Computed values

Task: estimate the HISS + transition-state theory with a kT/h prefactor result for an O vacancy near the interface of SiO2 on Si(001) (0.0 Å into the Si from interface 1, total charge 0, reaction: Si-Si + H2 → Si-H + H-Si) (remark: one path at one site in one model; the reactants have a lower arrangement; not checked against measurements).
Answer: log10(k_forward [s⁻¹]), ZPE included, at 125 °C -6.9 and log10(k_forward [s⁻¹]), ZPE included, at 400 °C 1.4

Q: What does HSE06 + transition-state theory with a kT/h prefactor give for a threefold-coordinated Si with two C and one N neighbours and an unpaired dangling bond, near the nitrided SiO2/4H-SiC(11-20) interface (0.6 Å into the 4H-SiC from interface 2, total charge +1, reaction: Si-H + H on an anion → bare Si + H2) (remark: one path at one site in one model; the reactants have a lower arrangement; this method missed its lab check)?
A: The log10(k_forward [s⁻¹]), ZPE included, at 125 °C is 6.9 and the log10(k_forward [s⁻¹]), ZPE included, at 400 °C is 9.6.

Task: estimate the HSE06 + transition-state theory with a kT/h prefactor result for oxygen vacancy (V_O) close to the interface between amorphous SiO2 and amorphous InGaZnO4 (model 2) (1.2 Å into the amorphous InGaZnO4 from interface 1, total charge 0, reaction: the O vacancy + H2 → 2 H on its cations) (remark: one path at one site in one model; an end point may not be fully relaxed; not checked against measurements).
Answer: log10(k_forward [s⁻¹]), ZPE included, at 125 °C -0.2 and log10(k_forward [s⁻¹]), ZPE included, at 400 °C 5.4

Task: estimate the RPBE + transition-state theory with a kT/h prefactor result for a Si dangling bond (backed by two Si and one Ge, a centre of the Pb family) near the interface of SiO2 on Si0.75Ge0.25(001) with the in-plane lattice parameter of the Si0.75Ge0.25 fixed to that of Si (0.9 Å into the Si0.75Ge0.25 from interface 1, total charge 0, reaction: Si• + HF → Si-F + H) (remark: one path at one site in one model; the released atom ends up bonded, not free; not checked against measurements).
Answer: log10(k_forward [s⁻¹]), ZPE included, at 125 °C -2.1 and log10(k_forward [s⁻¹]), ZPE included, at 400 °C 4.2

Q: What does r2SCAN + transition-state theory with a kT/h prefactor give for Si_2O≡Si dangling bond near the interface in Si(001)/SiO2/HfO2 (0.5 Å into the Si from interface 4, the lower (001) face of Si against SiO2, total charge 0, reaction: Si-H + H′2 → Si-H′ + HH′) (remark: one path at one site in one model; the reactants have a lower arrangement; the same calculation in HSE06 missed its lab check)?
A: The log10(k_forward [s⁻¹]), ZPE included, at 125 °C is -6.8 and the log10(k_forward [s⁻¹]), ZPE included, at 400 °C is 1.5.